DFT results

AlCd₂CuTe₄ in No. 121 was studied in DFT-PBEsol, where its formation enthalpy equals -0.32 eV atom⁻¹.

Hf₃N₆Ta₂W in No. 156 was studied in DFT-PBEsol, where its formation enthalpy equals -1.39 eV atom⁻¹.

AsLi₃Se₄ in No. 215 was studied in hybrid DFT (HSE06), where its formation enthalpy equals -0.78 eV atom⁻¹.

F₆RbRhSr in No. 216 was studied in DFT-PBEsol, where its formation enthalpy equals -2.63 eV atom⁻¹.

Within PET-MAD-S 1.6 (machine-learned potential), Pb2SeS3 in Cmmm is found to have a formation enthalpy of -0.41 eV atom⁻¹.

Within vdW-DF3-opt2, La2Au6Tl in P-3m1 is found to have a formation enthalpy of -0.57 eV atom⁻¹.

Within RPA@r2SCAN, CoMo₂Ru in No. 123 is found to have a formation enthalpy of 0.07 eV atom⁻¹.

Ge₅MgSe₄Te₂ in No. 25 was studied in DFT-PBEsol, where its formation enthalpy equals -0.14 eV atom⁻¹.

Within r2SCAN+rVV10, MgHg2S2Se in C2 is found to have a formation enthalpy of -0.68 eV atom⁻¹.

PbSnTe2 in Pmmm was studied in AM05+SOC (remark: doubtful: it includes the strain energy of another functional's geometry), where its formation enthalpy equals -0.29 eV atom⁻¹.

Ge₃Se₂Sn₂Te₃ in No. 12 was studied in DFT (LDA) (remark: doubtful: it includes the strain energy of another functional's geometry), where its formation enthalpy equals -0.21 eV atom⁻¹.

Within mBEEF, As₂Ni₄Sb₂Zr₃ in No. 121 (remark: doubtful: it includes the strain energy of another functional's geometry) is found to have a formation enthalpy of -0.78 eV atom⁻¹.

Within MACE-MPA-0 (machine-learned potential), InMg₅Ni in No. 123 is found to have a formation enthalpy of -0.08 eV atom⁻¹.

Al₅As₅InSb in No. 25 was studied in r2SCAN+rVV10 (remark: doubtful: it includes the strain energy of another functional's geometry), where its formation enthalpy equals -0.49 eV atom⁻¹.

Within SevenNet-0 (machine-learned potential), Mg2ZrTiO6 in P4/mmm is found to have a formation enthalpy of -2.47 eV atom⁻¹.

Within LAK, Al₃As₂GaP₂ in No. 6 is found to have a formation enthalpy of -0.63 eV atom⁻¹.

Within LAK, I₆In₂NaY in No. 146 (remark: doubtful: it includes the strain energy of another functional's geometry) is found to have a formation enthalpy of -1.35 eV atom⁻¹.

Within SCAN, Al₃BInN₅ in No. 8 (remark: doubtful: it includes the strain energy of another functional's geometry) is found to have a formation enthalpy of -1.09 eV atom⁻¹.

Within PET-OMAD-S (machine-learned potential), KTlBa2Br6 in R3 is found to have a formation enthalpy of -1.90 eV atom⁻¹.

Within DFT-PBEsol, Al₅Ru₆Si in No. 65 is found to have a formation enthalpy of -0.68 eV atom⁻¹.

GeI₄Tl₂ in No. 139 was studied in WC (remark: doubtful: it includes the strain energy of another functional's geometry), where its formation enthalpy equals -0.58 eV atom⁻¹.

ScIn4 in P21/m was studied in DFT (r2SCAN) (remark: doubtful: it includes the strain energy of another functional's geometry), where its formation enthalpy equals -0.27 eV atom⁻¹.

Within DFT (LDA), C₁₀H₁₀Br₆IN₂P in No. 12 (remark: doubtful: it includes the strain energy of another functional's geometry) is found to have a formation enthalpy of -0.20 eV atom⁻¹.

Within hybrid DFT (HSE06), Ac₂FeNaS₆ in No. 225 (remark: doubtful: it includes the strain energy of another functional's geometry) is found to have a formation enthalpy of -1.26 eV atom⁻¹.